Simulation summary

amorphous ternary oxide containing indium and zinc in a mole ratio of 1 to 3, In atom (bonded to 5 O; to 6 O without the defect; 2.20 Å from the defect) at an O vacancy (charge 0; the missing O was bonded to 1 In and 3 Zn; nearest metals Zn at 1.8 Å, Zn at 1.9 Å, In at 2.2 Å, Zn at 2.8 Å and Zn at 3.4 Å) by r²SCAN (remark: not checked against measurements; a learned potential made the glass; with the core hole its sign may differ) -> In 1s binding energy shift in the initial-state approximation, relative to the In mean in the pristine film 0.07 eV, initial-state In 1s core-level binding energy shift relative to the same atom in the defect-free structure 0.44 eV
W2N (#141), migration of the Ni interstitial by HSE06 on r2SCAN geometries (remark: not checked against measurements; the host's order may not be its lowest; a lower, disordered structure isn't counted; a hybrid on so coarse a k-mesh is unreliable in a metal) -> migration energy for three-dimensional diffusion 2.24 eV
TaTiN2 (#141), migration of the H interstitial, ∥ [001], direction of lowest diffusivity, no quantum tunneling by r2SCAN + harmonic transition-state theory (remark: not checked against measurements; the real crystal is probably full of vacancies, unlike this ideal one; most of the impurity would be trapped at vacancies, so a measured diffusivity would be lower) -> log₁₀[D(100 °C)/(m² s⁻¹)] -19.5, log₁₀[D(400 °C)/(m² s⁻¹)] -13.4, log₁₀[D(800 °C)/(m² s⁻¹)] -10.6, activation energy for diffusion from the Arrhenius slope at 400 °C 1.02 eV, log10 D_0 (D_0 in m²/s, T = 400 °C) -5.8
polar orthorhombic (Pca21) ZrO2 with Ti on 12.5% of the cation sites, clamped to the polar phase's (111) plane at 0% biaxial strain, in its own lowest orientation, one quasi-random Zr28Ti4O64 cell by HSE06 on r2SCAN+rVV10 geometries (remark: not checked against measurements) -> shift of the highest occupied level from its position in the polar Pca2_1 film, using anion alignment 0.00 eV, conduction band minimum relative to that of the polar Pca21 film (aligned at the anions) 0.00 eV
SiH2I2* → SiHI2* + H* on the Si-terminated NbSi2(10-12) surface with 7.8 CH3O/nm² preadsorbed, lateral cell area: 1.53 nm² by RPBE//rev-vdW-DF2 (remark: not checked against measurements; the surface itself rearranges; it may split as it lands; includes a transfer of charge that depends on the cell, and is probably overstated) -> ΔE_rxn (species adsorbed separately) 0.58 eV
Nb on W's site beside P on S's site in free-standing monolayer 2H-WS2 by HSE06 (remark: not checked against measurements) -> E_bind for neutral defects (positive means attraction) 0.01 eV
monoclinic HfO2, Mg on the Hf site complexed with a vacancy on the O sublattice, O site with 3 Hf ligands, mean bond length 2.08 Å, net spin moment 0 μB when the charge is 0 and 1 μB when it is -1, metastable geometry at charge 0 by r²SCAN (remark: such barriers missed their lab check, and real ones can be far lower) -> classical electron trapping barrier from configuration-coordinate potential energy curves, defect charge 0 before capture 0.00 eV, non-radiative electron-capture barrier by Marcus theory, starting from charge state 0 0.00 eV
threefold-coordinated Si atom with one dangling bond and three O neighbours, near the interface between SiO2 and Si(001), 3.1 Å into the amorphous SiO2 from interface 1, total charge 0, reaction: Si• + NH3 → Si-NH2 + H by HSE06 + transition-state theory with a kT/h prefactor (remark: one path at one site in one model; the bonds that change differ from those named; the products have a lower arrangement; not checked against measurements) -> log10 of the ZPE-corrected reverse rate constant in s⁻¹ at 125 °C 8.5, log10 of the ZPE-corrected reverse rate constant in s⁻¹ at 400 °C 10.5
reaction Mo(C6H6)2* → Mo(cyclo[CCHCHCHCHCH])(C6H6)* + H* on Si-terminated tetragonal MoSi2(112) precovered with 4.8 CH3 per nm², lateral cell area: 1.65 nm² by harmonic transition-state theory on r2SCAN+rVV10//rev-vdW-DF2 (remark: the same calculation in rev-vdW-DF2 missed its lab check on clean surfaces' barriers; the barrier may be too high, as the path starts above the reactants' lowest state; the barrier may be too low, as DFT didn't follow the whole path; DFT didn't follow the whole path; may be too fast, as any rise to the separated fragments isn't counted) -> log10 of the forward rate coefficient in s⁻¹ at 200 °C -2.0, log10 of the forward rate coefficient in s⁻¹ at 300 °C 0.5, log10 of the forward rate coefficient in s⁻¹ at 400 °C 2.2, log10(reaction probability per collision from the gas) at 300 °C, site blocking by the layer ignored -11.1
interfacial As-vacancy–F complex in the coherently strained In0.5Ga0.5As/InP(001) heterostructure, 0.8 Å from interface 1 on the In0.5Ga0.5As side by HISS (remark: one site in one model; its depth differs with its charge; the same calculation in HSE06 missed its lab check) -> trap energy E_T − E_V for the +2/0 transition, with respect to the In0.5Ga0.5As valence band 0.42 eV
Ge(100)-(2×1) with 0.5 ML SH and 0.5 ML H (one of each on every dimer, SH all on one side of the row), band of the bend of SH bonded to Ge (2 modes per cell) at the reacting site before the step S-H* + MoO2Cl2 → S-MoO2Cl* + HCl, A_cell = 1.3 nm² by GGA-PBEsol (remark: not checked against measurements) -> IR intensity per cell with the field normal to the surface 1.1 km/mol
vacancy-compensated Ga-doped ZrO2 in the antipolar Pbca structure, 6.25% Ga on cation sites, 1.56% V_O on O sites, Zr30Ga2O63 SQS supercell, one configuration, matched to the polar phase's (111) plane at +1% biaxial strain, own lowest-energy orientation by HSE06 on r2SCAN+rVV10 geometries (remark: not checked against measurements) -> calculated energy band gap (counting any defect levels) 5.27 eV